DFT results

crystal & symmetry & system & method & remark & result \\
\hline
wurtzite GaN & P63mc & Fe on Ga's site next to interstitial F, net spin 3 μB at charge +1 and 4 μB at charge 0, in a metastable form at charge +1 & HSE06 hybrid DFT & the same atoms are lower as another defect; the pair isn't bound at some charges; one charge would lose its carrier to a band; from an extrapolated curve; such barriers missed their lab check, and real ones can be far lower & classical capture barrier from the configuration-coordinate curves (hole capture at charge 0) 0.08 eV; Marcus capture barrier (hole capture at charge 0) 0.09 eV \\
indium gallium zinc oxide InGaZnO$_4$ & P2/m & gallium–oxygen divacancy, with an ordered cation distribution, O site with local environment 2 Ga + 2 Zn, mean neighbour distance 1.99 Å, net spin moment 1 μB when the charge is +2 and 2 μB when it is +1, in a metastable geometry when it is +2 & HISS & may be a broken-symmetry spin state; one charge is never the lowest (negative U); the carrier's state changes on the way, so the curve is extrapolated; from an extrapolated curve; such barriers missed their lab check, and real ones can be far lower & classical capture barrier from the configuration-coordinate curves (electron capture at charge +2) 0.65 eV \\
diamond cubic Si & Fd-3m & Au on Si's site next to interstitial O, net spin 1 μB at charge 0 and 0 μB at charge -1 & DD-r²SCAN & from an extrapolated curve; such barriers missed their lab check, and real ones can be far lower & classical capture barrier from the configuration-coordinate curves (hole capture at charge -1) 0.86 eV \\
beta-Ga$_2$O$_3$ & C2/m & beryllium at the gallium position, Ga site type: 4 × O at mean 1.84 Å, spin polarization 2 μB at q = +1 and 1 μB at q = 0 & HSE06 hybrid DFT & the same atoms are lower as another defect; the host also self-traps holes; from an extrapolated curve; such barriers missed their lab check, and real ones can be far lower & classical capture barrier from the configuration-coordinate curves (hole capture at charge 0) 0.08 eV; Marcus capture barrier (hole capture at charge 0) 0.08 eV \\
ordered Hf$_{0.5}$Zr$_{0.5}$O$_2$ & Pc & gold at the hafnium position, total magnetic moment 1 μB for q = -2 and 0 μB for q = -3 & r2SCAN meta-GGA & it has rearranged away from the named sites; one vibration describes it poorly; the host also self-traps holes; such barriers missed their lab check, and real ones can be far lower & classical capture barrier from the configuration-coordinate curves (hole capture at charge -3) 0.67 eV; Marcus capture barrier (hole capture at charge -3) 0.25 eV \\
theta-Al$_2$O$_3$ & C2/m & nitrogen at the oxygen position, O site, CN = 4 (Al), d$_{avg}$ = 1.93 Å, M = 1 μB (q = 0), 0 μB (q = -1), metastable at q = 0 & HISS & such barriers missed their lab check, and real ones can be far lower & classical capture barrier from the configuration-coordinate curves (electron capture at charge 0) 1.68 eV; Marcus capture barrier (electron capture at charge 0) 1.65 eV; Marcus capture barrier (hole capture at charge -1) 0.10 eV \\
bixbyite In$_2$O$_3$ & Ia$\bar{3}$ & complex formed by gallium at the indium position and an indium vacancy, at In sites with 6 O neighbors (average 2.19 Å) and 6 O neighbors (average 2.19 Å), spin moment 2 μB in the +1 charge state and 1 μB in the 0 charge state & HSE06 hybrid DFT & the same atoms are lower as another defect; the carrier changes its orbital on the way; the host also self-traps holes; from an extrapolated curve; such barriers missed their lab check, and real ones can be far lower & classical capture barrier from the configuration-coordinate curves (hole capture at charge 0) 0.00 eV \\
wurtzite AlN & P63mc & Ti on Al's site next to interstitial H, net spin 1 μB at charge +1 and 0 μB at charge 0, in a metastable form at charge 0 & HSE06 hybrid DFT & one charge is never the lowest (negative U); a lower electronic state was found; such barriers missed their lab check, and real ones can be far lower & classical capture barrier from the configuration-coordinate curves (electron capture at charge +1) 0.00 eV; Marcus capture barrier (electron capture at charge +1) 0.00 eV \\
C-type Y$_2$O$_3$ & - & native oxygen interstitial, total magnetic moment 1 μB for q = +1 and 0 μB for q = 0 & DD-r²SCAN & the host also self-traps holes; from an extrapolated curve; such barriers missed their lab check, and real ones can be far lower & classical capture barrier from the configuration-coordinate curves (hole capture at charge 0) 0.00 eV; Marcus capture barrier (hole capture at charge 0) 0.01 eV \\
3C-SiC & F$\bar{4}$3m & platinum at the silicon position, total magnetic moment 2 μB for q = 0 and 3 μB for q = -1 & DD-r²SCAN & the spin is unsure; the carrier changes its orbital on the way; such barriers missed their lab check, and real ones can be far lower & classical capture barrier from the configuration-coordinate curves (electron capture at charge 0) 0.16 eV; Marcus capture barrier (electron capture at charge 0) 0.19 eV; Marcus capture barrier (hole capture at charge -1) 2.08 eV \\
β-Si$_3$N$_4$ & P6$_3$/m & complex formed by boron at the silicon position and a nitrogen vacancy, N site type: 3 × Si at mean 1.73 Å, spin polarization 1 μB at q = +1 and 0 μB at q = 0 & r2SCAN meta-GGA & one charge is never the lowest (negative U); such barriers missed their lab check, and real ones can be far lower & classical capture barrier from the configuration-coordinate curves (electron capture at charge +1) 1.85 eV \\
cubic BAs & F-43m & vacancy of As, net spin 1 μB at charge 0 and 0 μB at charge -1 & r2SCAN meta-GGA & the same atoms are lower as another defect; the spin is unsure; may be a broken-symmetry spin state; such barriers missed their lab check, and real ones can be far lower & classical capture barrier from the configuration-coordinate curves (electron capture at charge 0) 1.66 eV; Marcus capture barrier (electron capture at charge 0) 1.32 eV; Marcus capture barrier (hole capture at charge -1) 2.18 eV \\
zircon-type ZrSiO$_4$ & - & aluminum at the silicon position, total magnetic moment 1 μB for q = 0 and 0 μB for q = -1 & HSE06 hybrid DFT & the same atoms are lower as another defect; the carrier changes its orbital on the way; from an extrapolated curve; such barriers missed their lab check, and real ones can be far lower & classical capture barrier from the configuration-coordinate curves (hole capture at charge -1) 0.05 eV; Marcus capture barrier (hole capture at charge -1) 0.07 eV \\
ZB GaAs & - & complex formed by beryllium at the gallium position and an arsenic vacancy, spin moment 1 μB at q = +1, 0 μB at q = 0, metastable structure at q = +1 and 0 & HISS & one charge is never the lowest (negative U); one vibration describes it poorly; such barriers missed their lab check, and real ones can be far lower & classical capture barrier from the configuration-coordinate curves (hole capture at charge 0) 0.09 eV \\
hexagonal La$_2$O$_3$ & P$\bar{3}$m1 & hafnium at the lanthanum position, total magnetization (μB): 1 for q = 0, 0 for q = -1, metastable minimum for q = 0 & DD-r²SCAN & one charge is never the lowest (negative U); such barriers missed their lab check, and real ones can be far lower & classical capture barrier from the configuration-coordinate curves (electron capture at charge 0) 0.00 eV; Marcus capture barrier (electron capture at charge 0) 0.01 eV \\
argutite (GeO$_2$) & - & palladium at the germanium position, total magnetic moment 0 μB for q = 0 and 1 μB for q = -1 & HISS & from an extrapolated curve; such barriers missed their lab check, and real ones can be far lower & classical capture barrier from the configuration-coordinate curves (electron capture at charge 0) 0.06 eV \\